Task: estimate the HSE06 on r2SCAN geometries result for a Ga atom (neighbours O at 1.83, 1.87, 1.88 and 2.34 Å; H at 1.69 Å; nearest metal Ga at 2.93 Å; 1.69 Å from the defect) at an O vacancy holding one H (charge +1; as H on metal; the missing O was bonded to 1 In, 1 Ga and 2 Zn; nearest metals Ga at 1.9 Å, Zn at 2.0 Å, In at 2.3 Å, Zn at 2.6 Å and Ga at 3.5 Å) in amorphous InGaZnO4 of low density (5.53 g/cm³) (remark: such values missed their lab check; a learned potential made the glass).
Answer: quadrupole coupling C_Q of ⁷¹Ga 21.1 MHz and field-gradient asymmetry η 0.50